Computed values

the reactant complex of the gas-phase oxidative addition Ru(C6H6) + NH3 → RuH(C6H6)(NH2), triplet by ωB97X-D3(BJ) -> r_N–H (bond cleaved in the reaction) 1.01 angstrom, N-H Mayer bond order (bond broken by the reaction) 0.98, r(Ru–N) for the bond made in the reaction 2.23 angstrom, Ru-N Mayer bond order (bond formed by the reaction) 0.31, r(Ru–H) for the bond made in the reaction 2.76 angstrom, Ru-H Mayer bond order (bond formed by the reaction) 0.00
the transition state of the gas-phase oxidative addition MoCp2 + NH3 → MoH(NH2)Cp2, singlet path by ωB97X-D3(BJ) -> breaking N–H bond length 1.45 angstrom, Mayer bond order of the scissile nitrogen–hydrogen bond 0.38, Mo-N distance (forming bond) 2.24 angstrom, Mayer bond order of the forming Mo-N bond 0.46, Mo-H distance (forming bond) 1.72 angstrom, Mayer bond order of the forming Mo-H bond 0.51
the reactant complex of the gas-phase oxidative addition Ni(CO)3 + NH3 → NiH(NH2)(CO)3, singlet by ωB97X-D3(BJ) -> r_N–H (bond cleaved in the reaction) 1.01 angstrom, N-H Mayer bond order (bond broken by the reaction) 0.99, r(Ni–N) for the bond made in the reaction 2.13 angstrom, Ni-N Mayer bond order (bond formed by the reaction) 0.28, r(Ni–H) for the bond made in the reaction 2.67 angstrom, Ni-H Mayer bond order (bond formed by the reaction) 0.00
gaseous NHI2 by PBE0-D3(BJ) -> N-H bond length (central atom to ligand) 1.019 angstrom, N-I bond length (central atom to ligand) 2.070 angstrom, intrinsic atomic orbital (IAO) charge of the central N atom -0.75 e, Bader charge of the central N atom -0.96 e